When Zn on the In site (ZnIn) in ZnGaInO4 (space group No. 10) (Ga and Zn ordered in rows, charge +1, spin 1, on the In site with 6 O at a mean 2.19 Å, about Cs symmetry) is calculated with HSE06, the net spin on all the Ga atoms is -0.01 electrons, the net spin on all the In atoms is -0.03 electrons, the net spin on all the O atoms is 1.93 electrons and the net spin on all the Zn atoms is 0.12 electrons.